In the lab, SiO2 (amorphous) shows an electron affinity of 0.9 eV (300 K, approximate). PBEsol predicts that the (001) alpha-cristobalite silicon(IV) oxide surface (P41212) (thickness t = 5.3 Å) has an electron affinity of 4.42 eV.
MS2 predicts that a (110) thin film of indium monoarsenide (ca. 9 Å thick, outermost arsenic exchanged for antimony) has an electron affinity of 3.88 eV.
HSE06 gives the (010) ZnHg2Te3 surface (Imm2) (thickness t = 13.8 Å) an electron affinity of 4.12 eV.
PBEsol predicts that the (010) Ge2N2O surface (Cmc21) (thickness t = 8.7 Å) has an electron affinity of 4.94 eV.
PBEsol gives the (100) surface of monoclinic AlNbO4 (C2/m) (11.6 Å film) an electron affinity of 4.36 eV.
PBE gives the (11-20) surface of SnCdTe2 (R-3m) (4.5 Å film) an electron affinity of 4.09 eV.
r²SCAN gives the (111) surface of diamond (carbon) (12.3-Å-thick slab passivated with hydrogen) an electron affinity of 0.41 eV.
vdW-DF-cx predicts that the (010) surface of Si2N2O (Cmc21) (5.5 Å film) has an electron affinity of 3.91 eV.
LDA gives a free-standing 2D crystal of GaInSe2 (remark: doubtful) an electron affinity of 4.89 eV.
HSE06@PBE gives the (11-20) CdMgS2 surface (P3m1) (thickness t = 8.1 Å) an electron affinity of 3.41 eV.
Experiment gives Si3N4 (amorphous) an electron affinity of 2.1 eV. PBEsol predicts that the (0001) surface of beta-Si3N4 (P63/m) (7.3 Å film) has an electron affinity of 3.92 eV.
PBEsol gives a (110) thin film of lithium zinc nitride (~10 Å thick) an electron affinity of 3.04 eV.
r²SCAN gives a sheet of Al5GaSe3S3 (remark: doubtful) an electron affinity of 3.72 eV.
r²SCAN predicts that a sheet of SnSiSSe3 (remark: doubtful) has an electron affinity of 5.61 eV.
r2SCAN+D3(BJ) gives a (11-20) film of Ga2PSb (about 8 Å thick, with Bi for the outermost Sb) an electron affinity of 3.66 eV.
optB88-vdW gives the (001) orthorhombic calcium dichloride surface (Pnnm) (thickness t = 10.3 Å) an electron affinity of 1.66 eV.
PBE+rVV10L predicts that a free-standing 2D crystal of 1T-hafnium(IV) sulfide (P-3m1) (3 monolayers) has an electron affinity of 5.18 eV.
LAK predicts that the (110) calcium dicarbide-I surface (thickness t = 10.8 Å) has an electron affinity of 3.24 eV.
HSE06@PBE gives the (100) aluminium orthophosphate surface (I-4) (thickness t = 10.1 Å) an electron affinity of 3.98 eV.
HSE06 predicts that a free-standing 2D crystal of H3OCl has an electron affinity of 1.71 eV.
LDA predicts that the (001) hafnium titanate surface (P21) (thickness t = 15.1 Å) has an electron affinity of 2.29 eV.
In the lab, GeTe (R3m) shows an electron affinity of 4.2 eV (2e+20 carriers per cm³, from Al-Al2O3-GeTe junction, tunnelling). SCAN predicts that the (11-20) surface of alpha-GeTe (R3m) (6.2 Å film) has an electron affinity of 4.45 eV.
Experiment gives SnTe (cubic, Fm-3m) an electron affinity of 4.5 eV (298 K). SCAN gives the (001) rock-salt stannous telluride surface (Fm-3m) (thickness t = 19.2 Å) an electron affinity of 3.78 eV.
Measurements on ZrO2 (phase not stated) find an electron affinity of 2.07 eV. HSE06@PBE gives the (100) t-zirconium(IV) oxide surface (thickness t = 3.6 Å) an electron affinity of 1.99 eV.
Measurements on GaAs (F-43m) find an electron affinity of 4.07 eV (p-type). r²SCAN predicts that the (001) surface of SC16 GaAs (Pa-3) (7.1 Å film) has an electron affinity of 3.92 eV.
SCAN predicts that the (110) fluorite-type strontium dichloride surface (thickness t = 17.1 Å) has an electron affinity of 1.16 eV.
HSE06@PBE predicts that a free-standing 2D crystal of indium(II) telluride (R3m) (number of layers: 1) has an electron affinity of 3.57 eV.
r2SCAN+D4 gives a free-standing 2D crystal of GaInSSe (R3m) (3 monolayers) (remark: doubtful) an electron affinity of 4.48 eV.
r²SCAN gives the (11-20) RbO3Br surface (R3m) (thickness t = 12.3 Å) an electron affinity of 2.28 eV.
PBEsol gives the (11-20) Hg2CdS3 surface (P3m1) (thickness t = 8.3 Å) an electron affinity of 4.72 eV.
LDA gives a free-standing 2D crystal of WSSe (P-3m1) (number of layers: 1) (remark: doubtful) an electron affinity of 4.22 eV.
vdW-DF-cx gives a sheet of Sn5S7Se3 (Cm) (1 layer) an electron affinity of 5.26 eV.